Relaxed structures from a DFT study of interstitial O near the interface of amorphous Al2O3 on amorphous In3GaZn2O8

They can include metastable forms and reference structures, such as a clean host or a free molecule. Learned potentials proposed many of the starting structures, and made any amorphous part.

A periodic cell (Al52Ga10In30O159Zn20, charge -2), relaxed in r2SCAN:
271
Lattice="11 0 0 0 11 0 0 0 26.1985" pbc="T T T"
O 0.422 10.344 0.147
In 8.345 3.448 0.28
O 7.434 9.456 0.322
O 5.511 7.007 0.415
In 2.536 3.609 0.523
Zn 6.683 0.191 0.743
Zn 3.296 0.428 0.712
Ga 5.712 5.166 1.007
O 9.3 5.163 0.966
O 1.382 8.05 1.041
O 5.994 3.186 1.123
In 10.958 6.48 1.109
In 9.36 9.325 1.116
In 3.478 7.374 1.153
O 3.823 5.139 1.417
Zn 10.934 2.51 1.607
O 9.076 2.286 1.816
O 3.288 9.708 1.76
O 3.391 2.007 1.899
Zn 1.327 9.859 1.986
O 9.395 7.58 2.416
O 5.853 0.105 2.503
O 1.32 3.501 2.491
O 0.843 0.805 2.584
Zn 8.483 5.738 2.616
O 6.55 5.668 2.691
O 8.853 10.596 2.659
In 5.335 2.13 2.784
O 4.01 7.238 3.176
Ga 2.247 1.812 3.401
Zn 4.052 5.14 3.388
O 0.607 6.565 3.468
Ga 10.346 0.167 3.554
Zn 8.818 2.791 3.605
In 4.285 9.616 3.557
O 0.213 9.476 3.658
O 7.128 1.995 3.993
O 9.443 4.571 3.993
Ga 10.201 7.752 4.088
O 4.679 3.529 4.215
In 0.637 4.508 4.241
Zn 2.334 7.169 4.235
In 7.253 10.726 4.177
O 3.447 0.492 4.274
O 6.111 8.96 4.257
In 6.358 6.9 4.498
O 10.036 1.563 4.664
O 2.628 5.343 4.837
O 1.743 2.637 5
O 8.509 7.16 5.016
O 2.954 8.752 5.195
Zn 1.186 9.522 5.358
O 8.809 10.201 5.624
In 6.272 2.906 5.653
O 6.824 5.016 5.668
O 10.843 8.104 5.878
O 6.28 0.517 5.996
Zn 4.233 0.558 6.021
In 8.935 5.065 6.024
In 3.087 3.916 6.2
O 0.085 4.89 6.259
O 5.168 6.969 6.274
In 9.142 1.085 6.498
Zn 1.157 1.603 6.543
O 4.479 2.42 6.649
O 8.124 2.989 6.762
In 8.844 8.421 6.817
O 1.21 10.664 6.867
Zn 0.389 6.592 7.043
In 3.886 8.299 7.096
Zn 5.845 5.506 7.307
O 10.619 1.889 7.628
O 4.258 10.342 7.616
O 9.358 6.464 7.659
O 2.09 2.88 7.78
O 1.781 7.784 7.868
O 7.161 8.771 8.017
In 6.392 10.782 7.986
O 4.158 4.759 8.095
Ga 0.934 9.493 8.218
O 8.316 0.569 8.386
In 3.97 2.583 8.722
O 10.176 9.199 8.81
O 5.928 1.739 8.918
In 7.769 2.789 8.858
O 6.826 4.843 8.911
In 0.382 3.037 9.134
Zn 8.638 5.614 9.239
O 4.354 8.064 9.239
O 9.444 3.866 9.703
Zn 2.305 7.506 9.798
In 6.558 8.198 9.935
O 1.795 9.684 9.855
In 3.927 10.134 9.866
O 3.24 1.109 10.032
In 9.296 0.068 10.123
In 4.847 5.21 10.054
O 6.041 10.242 10.207
Ga 10.171 8.062 10.337
O 1.864 3.742 10.41
O 8.514 7.215 10.408
O 10.834 1.38 10.462
O 0.547 6.914 10.606
Zn 1.48 0.457 10.703
O 4.648 3.262 10.739
Zn 5.966 1.616 10.913
O 7.963 1.651 10.872
O 3.219 6.318 11.057
O 6.027 6.51 11.156
O 9.869 9.524 11.519
Ga 3.022 2.748 11.59
In 9.268 2.91 11.842
In 1.453 5.316 11.84
O 3.723 9.535 12.018
Zn 7.898 6.364 12.123
In 4.492 7.483 12.303
O 2.116 1.294 12.359
O 10.878 3.978 12.395
O 7.951 4.5 12.544
O 5.3 1.238 12.681
O 6.253 8.586 12.66
Zn 5.523 10.356 12.777
O 2.916 4.085 12.868
O 10.039 1.405 13.337
Ga 9.931 8.96 13.293
O 8.706 7.561 13.473
Ga 0.857 1.433 13.65
O 0.636 8.376 13.726
In 2.467 9.465 13.668
O 0.903 5.67 13.977
O 3.413 7.507 14.016
Al 10.977 4.211 14.118
Ga 5.892 2.052 14.196
O 5.684 3.898 14.224
Al 7.545 4.204 14.24
O 7.704 2.404 14.45
Zn 3.846 4.496 14.395
In 7.138 8.502 14.567
O 1.322 10.939 14.617
O 6.371 10.459 14.654
O 0.956 2.898 14.758
O 9.424 9.91 14.818
O 9.442 4.504 14.924
Al 0.763 7.077 14.936
In 9.148 1.077 15.228
O 7.287 5.688 15.313
O 3.059 9.361 15.726
O 10.211 7.233 15.834
O 5.249 1.557 15.912
O 4.056 5.749 15.938
Al 8.985 5.934 15.904
Al 3.644 7.614 15.873
O 5.628 7.648 15.918
O 1.922 6.859 16.212
Al 6.163 0.053 16.285
O 3.009 3.528 16.331
Al 9.769 8.937 16.302
Al 1.826 10.504 16.321
Al 5.792 5.819 16.376
Al 1.236 2.65 16.526
O 8.079 8.448 16.602
O 10.406 2.068 16.698
O 7.852 0.374 16.784
Al 2.383 5.198 16.765
O 2.051 1.143 16.896
Al 4.547 2.841 16.961
O 0.274 9.688 16.972
O 0.654 4.317 17.093
O 5.765 4.138 17.199
O 5.492 9.816 17.334
Al 9.795 3.551 17.467
O 8.9 5.116 17.465
Al 6.529 8.251 17.465
O 8.07 2.839 17.831
O 6.644 6.363 17.939
O 3.863 7.742 17.87
Al 7.298 4.419 18.092
O 2.565 10.237 18.184
Al 4.093 9.417 18.337
Al 7.923 1.185 18.363
O 4.21 1.997 18.442
O 2.546 5.331 18.525
Al 2.533 1.131 18.739
Al 0.845 9.596 18.721
O 1.417 2.575 18.838
O 6.467 0.565 19.12
Al 1.092 4.375 19.138
Al 2.796 6.985 19.063
O 1.367 7.982 19.232
O 6.812 8.511 19.202
O 10.186 3.486 19.261
O 10.177 9.077 19.341
O 9.335 0.858 19.392
O 0.003 5.747 19.497
O 0.798 0.206 19.592
Al 10.886 1.838 19.588
Al 7.196 6.807 19.676
O 7.548 4.664 19.843
Al 5.08 1.472 19.946
Al 10.67 7.431 19.979
Al 9.414 5.043 20.062
O 8.898 6.81 20.08
O 4.497 9.483 20.055
Al 6.314 9.893 20.297
Al 9.465 10.334 20.323
O 3.325 0.91 20.4
O 3.495 6.762 20.666
O 5.948 6.264 20.808
O 5.931 2.735 20.941
O 1.745 4.29 20.946
O 7.937 10.144 21.054
Al 6.109 4.52 21.244
O 5.555 0.287 21.346
O 0.386 1.899 21.333
Al 0.935 0.196 21.512
Al 3.77 10.486 21.468
Al 2.915 5.422 21.635
O 2.043 9.832 21.581
O 0.171 7.416 21.687
Al 4.94 7.434 21.731
O 9.765 4.71 21.78
O 10.396 10.408 21.802
O 6.192 8.682 21.909
O 4.321 4.46 22.123
Al 1.301 3.087 22.188
Al 6.415 1.521 22.339
Al 1.73 8.16 22.448
Al 0.179 5.777 22.633
O 8.14 2.106 22.718
O 7.138 4.732 22.713
O 3.615 8.354 22.683
Al 7.527 9.514 22.662
O 1.964 6.294 22.818
Al 8.66 3.824 22.86
O 2.675 2.37 23.03
O 3.913 0.127 23.19
O 0.618 4.075 23.417
Al 4.1 3.301 23.451
O 5.194 6.535 23.481
O 8.992 8.873 23.472
Al 10.479 10.002 23.524
O 6.988 10.988 23.528
O 0.893 0.439 23.577
O 5.592 2.396 23.654
O 0.805 8.817 23.93
Al 2.526 0.844 24.086
Al 6.6 5.675 24.115
O 10.308 6.096 24.129
Al 8.214 1.083 24.22
Al 4.169 7.731 24.23
O 9.084 3.888 24.532
Al 9.291 7.433 24.504
O 9.682 0.246 24.614
Al 4.678 10.526 24.643
O 7.562 7.041 24.761
O 5.377 8.945 24.799
Al 10.796 4.289 24.972
O 4.041 3.501 25.216
O 2.933 10.24 25.23
Al 0.263 0.935 25.374
O 2.893 7.604 25.352
Al 5.665 2.618 25.528
O 6.487 4.57 25.484
O 7.391 1.734 25.638
Al 1.607 8.956 25.555
O 2.034 1.577 25.673
O 5.043 0.789 25.845
O 10.713 2.56 25.847
Al 6.581 8.126 25.812
O 9.993 7.933 25.994
O 0.967 4.954 26.175

A periodic cell (Al52Ga10In30O159Zn20, charge +1, net moment 1 μB), relaxed in r2SCAN:
271
Lattice="11 0 0 0 11 0 0 0 26.1985" pbc="T T T"
O 0.299 10.062 0.246
O 7.494 9.456 0.309
In 8.19 3.53 0.406
O 5.38 7.105 0.391
In 2.517 3.734 0.632
Zn 6.881 0.233 0.813
Zn 3.564 0.329 0.768
O 9.159 5.204 1.005
Ga 5.667 5.271 0.996
O 5.967 3.236 1.133
In 9.376 9.112 1.099
In 3.39 7.444 1.15
O 1.258 7.732 1.178
O 3.802 5.208 1.429
In 0.041 6.019 1.433
Zn 0.019 2.411 1.649
O 9.152 2.256 1.713
O 3.241 9.669 1.751
O 3.275 2.037 1.906
Zn 1.308 9.723 1.982
O 1.005 3.978 2.278
O 5.816 0.123 2.442
O 9.425 7.492 2.42
O 0.846 0.796 2.586
O 8.837 10.528 2.589
O 6.468 5.72 2.691
Zn 8.408 5.739 2.721
In 5.323 2.142 2.778
O 3.927 7.272 3.183
Zn 4.116 5.191 3.422
Ga 10.306 0.093 3.533
Ga 2.329 1.552 3.475
Zn 8.859 2.741 3.541
O 0.556 6.52 3.628
In 4.255 9.478 3.582
O 0.224 9.443 3.654
O 7.146 1.981 3.932
O 9.413 4.525 4.015
Ga 10.175 7.738 4.131
In 7.247 10.712 4.147
O 4.707 3.529 4.2
O 6.122 8.943 4.229
O 3.527 0.384 4.291
In 0.633 4.449 4.319
Zn 2.297 7.131 4.318
O 10.034 1.515 4.623
In 6.39 6.904 4.575
O 2.647 5.294 4.825
O 1.766 2.591 4.894
O 8.514 7.139 5.02
O 2.917 8.738 5.237
Zn 1.152 9.503 5.405
In 6.306 2.879 5.63
O 8.83 10.166 5.57
O 6.831 4.999 5.679
O 10.825 8.102 5.911
O 6.349 0.518 5.992
Zn 4.311 0.515 6.051
In 8.946 5.008 6.066
In 3.135 3.906 6.201
O 0.103 4.863 6.309
O 5.119 6.916 6.266
In 9.145 1.036 6.476
Zn 1.152 1.626 6.512
O 4.499 2.389 6.619
O 8.137 2.963 6.749
In 8.864 8.415 6.86
O 1.053 10.708 6.873
Zn 0.375 6.584 7.084
In 3.878 8.268 7.133
Zn 5.846 5.484 7.321
O 10.585 2.136 7.452
O 4.289 10.311 7.602
O 2.097 2.835 7.745
O 9.35 6.428 7.662
O 1.772 7.79 7.867
O 7.146 8.741 7.988
In 6.431 10.764 8.005
O 4.151 4.717 8.075
Ga 0.907 9.492 8.235
O 8.374 0.565 8.383
In 3.993 2.545 8.709
O 10.155 9.156 8.797
O 5.952 1.719 8.908
In 7.779 2.78 8.86
O 6.815 4.827 8.903
In 0.373 3.062 9.139
O 4.371 8.038 9.236
Zn 8.625 5.604 9.263
O 9.433 3.857 9.72
Zn 2.269 7.524 9.822
O 1.811 9.656 9.843
In 6.559 8.173 9.933
In 3.955 10.104 9.875
O 3.271 1.069 9.988
In 4.8 5.214 10.059
In 9.262 0.069 10.19
O 6.081 10.225 10.185
O 10.887 1.303 10.267
Ga 10.148 8.053 10.347
O 1.854 3.767 10.394
O 8.494 7.205 10.413
O 0.518 6.9 10.6
Zn 1.521 0.446 10.671
O 4.631 3.253 10.713
Zn 5.954 1.608 10.911
O 7.963 1.669 10.878
O 3.195 6.333 11.055
O 6.008 6.492 11.153
O 9.856 9.518 11.523
Ga 3.011 2.788 11.59
In 9.195 2.96 11.907
In 1.424 5.335 11.855
O 3.736 9.538 12.009
Zn 7.865 6.409 12.156
O 2.099 1.327 12.309
In 4.489 7.476 12.314
O 10.845 3.992 12.417
O 7.951 4.556 12.614
O 5.299 1.236 12.672
O 6.259 8.571 12.658
Zn 5.522 10.348 12.787
O 2.922 4.128 12.852
O 10.031 1.392 13.281
Ga 9.933 8.972 13.307
O 8.711 7.574 13.499
Ga 0.847 1.452 13.613
O 0.639 8.399 13.726
In 2.473 9.483 13.664
O 0.885 5.693 13.986
O 3.404 7.538 14.018
Al 10.961 4.237 14.146
Ga 5.893 2.054 14.184
O 5.672 3.899 14.245
Al 7.508 4.221 14.29
O 7.714 2.416 14.414
Zn 3.833 4.491 14.409
In 7.138 8.518 14.577
O 6.365 10.47 14.642
O 1.339 10.975 14.592
O 0.96 2.911 14.723
O 9.421 9.931 14.823
Al 0.765 7.106 14.944
O 9.464 4.486 15.065
In 9.151 1.081 15.203
O 7.287 5.704 15.356
O 3.074 9.4 15.733
O 5.253 1.577 15.906
O 4.053 5.789 15.93
O 10.221 7.265 15.851
Al 3.642 7.65 15.871
O 5.625 7.686 15.931
Al 8.978 5.99 15.953
O 1.926 6.901 16.221
Al 6.154 0.069 16.267
O 3.022 3.559 16.297
Al 9.774 8.967 16.312
Al 1.833 10.547 16.3
Al 5.774 5.867 16.395
Al 1.251 2.675 16.482
O 8.086 8.457 16.616
O 10.416 2.079 16.664
Al 2.404 5.236 16.748
O 7.838 0.4 16.767
O 2.071 1.182 16.886
Al 4.553 2.87 16.944
O 0.289 9.724 16.956
O 0.68 4.344 17.056
O 5.742 4.186 17.207
Al 9.773 3.595 17.347
O 5.501 9.851 17.349
O 8.9 5.187 17.535
Al 6.532 8.289 17.482
O 8.047 2.889 17.769
O 3.867 7.77 17.901
O 6.62 6.413 17.967
Al 7.274 4.463 18.082
O 2.571 10.287 18.194
Al 7.905 1.238 18.325
Al 4.088 9.452 18.324
O 4.224 2.042 18.442
O 2.558 5.352 18.518
Al 2.549 1.179 18.724
Al 0.853 9.633 18.695
O 1.437 2.613 18.841
Al 1.073 4.402 19.05
O 6.469 0.606 19.14
O 10.189 3.514 19.147
Al 2.793 7.003 19.079
O 6.818 8.565 19.231
O 1.379 8.028 19.251
O 10.17 9.097 19.302
O 9.312 0.891 19.35
O 0.013 5.78 19.434
Al 10.868 1.876 19.513
O 0.777 0.239 19.561
Al 7.199 6.859 19.692
O 7.529 4.726 19.831
Al 5.097 1.548 19.946
Al 9.407 5.055 19.915
Al 10.678 7.451 19.918
O 4.5 9.565 20.049
O 8.916 6.839 20.072
Al 6.301 9.983 20.27
Al 9.426 10.359 20.252
O 3.33 0.992 20.423
O 3.477 6.742 20.711
O 6.035 2.796 20.899
O 5.996 6.343 20.903
O 1.744 4.37 20.962
O 7.915 10.205 21.058
O 0.359 1.943 21.272
Al 6.246 4.574 21.259
Al 0.887 0.242 21.45
O 5.558 0.394 21.398
Al 3.777 10.542 21.426
O 9.769 4.625 21.606
Al 3.1 5.284 21.561
O 0.221 7.38 21.649
O 2.038 9.91 21.558
O 10.361 10.414 21.736
Al 4.916 7.471 21.808
O 6.091 8.81 21.987
Al 1.272 3.119 22.124
O 4.506 4.401 22.113
Al 6.507 1.679 22.279
Al 1.652 8.319 22.442
Al 10.935 5.721 22.533
Al 7.499 9.588 22.648
O 8.165 2.257 22.718
O 3.471 8.295 22.68
O 7.19 4.8 22.817
O 2.67 2.432 23.023
Al 8.802 4.038 22.991
O 0.471 4.045 23.346
O 2.706 5.65 23.295
O 1.542 6.447 23.257
O 3.925 10.938 23.271
O 0.914 0.472 23.441
Al 10.37 10.056 23.445
Al 4.1 3.352 23.495
O 8.921 8.915 23.473
O 7.009 0.078 23.6
O 5.17 6.703 23.568
O 5.538 2.321 23.679
O 9.653 5.899 23.746
Al 2.572 0.846 23.858
O 0.677 8.899 23.895
Al 6.548 5.791 24.142
Al 8.454 1.454 24.294
Al 4.075 7.934 24.276
Al 5.348 10.849 24.331
Al 9.165 7.402 24.433
O 9.764 0.313 24.632
O 9.276 3.349 24.658
O 5.3 9.145 24.846
O 7.48 7.134 24.871
Al 0.003 3.818 25.008
O 3.96 3.383 25.282
Al 0.482 0.592 25.387
O 2.739 7.987 25.385
O 2.3 0.561 25.54
O 6.44 4.639 25.488
Al 5.629 2.588 25.578
Al 0.943 8.405 25.642
O 7.388 1.786 25.681
O 5.129 0.772 25.845
O 10.198 7.767 25.801
Al 6.471 8.239 25.827
O 0.449 2.317 25.892
O 0.943 4.947 25.982

A periodic cell (Al52Ga10In30O159Zn20, charge -2), relaxed in r2SCAN:
271
Lattice="11 0 0 0 11 0 0 0 26.1985" pbc="T T T"
O 0.257 10.366 0.202
In 8.379 3.429 0.293
O 7.478 9.485 0.287
O 5.528 7.041 0.413
In 2.537 3.567 0.503
Zn 3.381 0.326 0.618
Zn 6.709 0.191 0.773
O 9.276 5.167 0.945
Ga 5.72 5.188 0.995
O 1.369 8.049 1.025
O 6.032 3.199 1.118
In 10.957 6.461 1.105
In 3.487 7.39 1.135
In 9.407 9.351 1.085
O 3.833 5.126 1.383
Zn 10.961 2.453 1.609
O 9.095 2.249 1.819
O 3.306 9.66 1.768
O 3.415 1.932 1.853
Zn 1.344 9.88 1.949
O 9.405 7.582 2.394
O 5.857 0.096 2.5
O 1.352 3.471 2.474
O 0.852 0.788 2.594
Zn 8.485 5.75 2.609
O 6.555 5.67 2.679
O 8.846 10.57 2.678
In 5.339 2.126 2.76
O 4.015 7.206 3.166
Ga 2.277 1.787 3.377
Zn 4.04 5.122 3.359
O 0.609 6.543 3.446
Ga 10.347 0.145 3.555
Zn 8.826 2.773 3.601
O 0.226 9.46 3.643
In 4.285 9.599 3.565
O 7.128 1.99 3.978
O 9.449 4.557 3.971
Ga 10.209 7.746 4.065
O 4.67 3.514 4.193
In 0.643 4.484 4.221
Zn 2.334 7.151 4.215
In 7.257 10.714 4.175
O 3.453 0.471 4.276
O 6.11 8.952 4.266
In 6.347 6.889 4.487
O 10.042 1.547 4.665
O 2.624 5.327 4.823
O 1.753 2.616 4.98
O 8.509 7.144 4.995
O 2.955 8.727 5.188
Zn 1.191 9.508 5.343
In 6.275 2.897 5.637
O 8.811 10.189 5.63
O 6.822 5.003 5.655
O 10.845 8.088 5.86
O 6.289 0.515 5.992
Zn 4.24 0.551 6.018
In 8.937 5.058 6.001
In 3.087 3.899 6.181
O 0.084 4.874 6.242
O 5.173 6.96 6.272
In 9.142 1.075 6.496
Zn 1.156 1.589 6.522
O 4.485 2.415 6.64
O 8.128 2.982 6.753
In 8.844 8.403 6.799
O 1.223 10.649 6.853
Zn 0.393 6.578 7.024
In 3.884 8.286 7.089
Zn 5.846 5.492 7.297
O 10.629 1.857 7.628
O 9.358 6.453 7.644
O 4.264 10.331 7.609
O 2.09 2.869 7.766
O 1.776 7.772 7.862
O 7.165 8.764 8.008
In 6.395 10.774 7.98
O 4.157 4.751 8.09
Ga 0.933 9.485 8.207
O 8.313 0.569 8.386
In 3.969 2.581 8.713
In 7.765 2.786 8.848
O 10.177 9.196 8.806
O 5.924 1.732 8.914
O 6.826 4.838 8.906
In 0.383 3.029 9.119
Zn 8.64 5.609 9.226
O 4.351 8.055 9.232
O 9.446 3.86 9.693
Zn 2.301 7.501 9.791
O 1.796 9.681 9.844
In 6.556 8.189 9.919
In 3.926 10.13 9.855
O 3.24 1.107 10.026
In 4.844 5.21 10.046
In 9.298 0.068 10.118
O 6.039 10.231 10.204
Ga 10.168 8.06 10.331
O 1.857 3.739 10.404
O 8.514 7.208 10.401
O 10.834 1.381 10.463
O 0.545 6.914 10.608
Zn 1.48 0.454 10.691
O 4.645 3.263 10.734
Zn 5.963 1.621 10.906
O 7.96 1.653 10.868
O 3.215 6.315 11.054
O 6.023 6.509 11.151
O 9.865 9.522 11.516
Ga 3.019 2.746 11.581
In 9.266 2.915 11.829
In 1.449 5.314 11.834
O 3.72 9.535 12.012
Zn 7.894 6.367 12.118
In 4.487 7.484 12.296
O 2.113 1.292 12.352
O 10.868 3.99 12.394
O 7.949 4.504 12.546
O 5.299 1.238 12.675
O 6.247 8.582 12.663
Zn 5.523 10.355 12.762
O 2.91 4.082 12.863
O 10.032 1.408 13.328
Ga 9.927 8.96 13.289
O 8.703 7.561 13.474
Ga 0.85 1.434 13.637
O 0.632 8.379 13.727
In 2.464 9.468 13.662
O 0.905 5.67 13.983
O 3.411 7.511 14.014
Al 10.97 4.216 14.116
Ga 5.887 2.059 14.186
O 5.678 3.906 14.223
Al 7.541 4.209 14.24
Zn 3.84 4.506 14.386
O 7.697 2.409 14.451
In 7.133 8.505 14.564
O 6.366 10.461 14.648
O 1.319 10.943 14.61
O 0.945 2.897 14.749
O 9.422 9.914 14.815
O 9.437 4.509 14.931
Al 0.76 7.08 14.936
In 9.143 1.081 15.218
O 7.281 5.693 15.319
O 3.054 9.367 15.725
O 10.209 7.237 15.836
O 5.243 1.565 15.903
O 4.05 5.755 15.936
Al 8.98 5.941 15.906
Al 3.639 7.621 15.871
O 5.621 7.659 15.921
O 1.918 6.867 16.216
Al 6.154 0.059 16.273
O 3 3.532 16.321
Al 9.767 8.942 16.3
Al 1.817 10.508 16.314
Al 5.784 5.83 16.378
Al 1.226 2.653 16.514
O 8.076 8.455 16.601
O 10.394 2.074 16.693
O 7.842 0.382 16.777
Al 2.373 5.202 16.762
O 2.03 1.145 16.898
Al 4.537 2.85 16.948
O 0.272 9.691 16.972
O 0.648 4.317 17.089
O 5.754 4.149 17.205
O 5.487 9.83 17.336
Al 9.794 3.561 17.463
O 8.896 5.128 17.472
Al 6.525 8.268 17.464
O 8.061 2.85 17.832
O 6.635 6.381 17.941
O 3.865 7.75 17.881
Al 7.29 4.429 18.092
O 2.562 10.242 18.187
Al 4.091 9.426 18.341
Al 7.92 1.194 18.351
O 4.189 1.993 18.42
O 2.546 5.331 18.521
Al 2.512 1.126 18.74
Al 0.845 9.604 18.723
O 1.412 2.579 18.848
O 6.465 0.579 19.122
Al 2.796 6.983 19.067
Al 1.104 4.373 19.151
O 1.369 7.988 19.235
O 6.822 8.538 19.205
O 10.176 3.491 19.258
O 10.175 9.082 19.333
O 9.326 0.865 19.388
O 0.015 5.746 19.501
O 0.793 0.216 19.593
Al 10.879 1.845 19.594
Al 7.201 6.828 19.666
O 7.538 4.692 19.843
Al 5.052 1.477 19.913
Al 9.415 5.051 20.045
Al 10.674 7.434 19.97
O 8.904 6.82 20.061
O 4.509 9.513 20.061
Al 6.318 9.927 20.298
Al 9.468 10.341 20.313
O 3.333 0.903 20.397
O 3.502 6.748 20.666
O 5.956 6.313 20.816
O 5.896 2.806 20.859
O 1.768 4.271 20.955
O 7.941 10.17 21.069
Al 6.094 4.576 21.23
O 0.37 1.907 21.34
O 5.583 0.35 21.357
Al 0.922 0.212 21.545
Al 3.753 10.471 21.484
O 2.024 9.845 21.576
Al 2.916 5.422 21.654
O 0.152 7.415 21.678
Al 4.925 7.458 21.744
O 9.757 4.716 21.764
O 10.387 10.405 21.792
O 6.173 8.728 21.92
Al 6.415 1.68 22.203
Al 1.335 3.054 22.202
O 4.324 4.466 22.161
Al 1.707 8.159 22.437
Al 0.175 5.767 22.621
O 3.593 8.387 22.643
Al 7.557 9.483 22.649
O 8.115 2.114 22.652
O 7.113 4.744 22.713
Al 8.65 3.853 22.842
O 1.945 6.303 22.806
O 2.692 2.279 23.022
O 3.969 0.032 23.23
Al 4.077 3.252 23.45
O 0.638 4.065 23.407
O 5.172 6.625 23.484
O 8.999 8.863 23.467
Al 10.48 10.002 23.514
O 0.902 0.405 23.562
O 5.591 2.349 23.616
O 6.963 10.939 23.608
O 0.761 8.778 23.917
Al 6.55 5.714 24.107
O 10.275 6.054 24.107
Al 2.564 0.672 24.161
Al 8.224 1.144 24.186
Al 4.166 7.888 24.229
Al 5.281 10.748 24.356
O 9.671 0.282 24.54
O 9.09 3.814 24.502
Al 9.292 7.413 24.499
O 7.551 7.057 24.744
O 5.403 9.044 24.805
Al 10.8 4.263 24.959
O 4.054 3.475 25.201
O 2.898 7.577 25.329
O 2.731 10.207 25.281
Al 0.26 0.934 25.368
Al 5.689 2.664 25.531
O 6.461 4.579 25.453
Al 1.562 8.884 25.542
O 7.404 1.766 25.605
O 2.021 1.579 25.66
O 5.108 0.797 25.79
Al 6.588 8.162 25.803
O 10.703 2.554 25.854
O 10.004 7.901 25.98
O 0.961 4.935 26.167
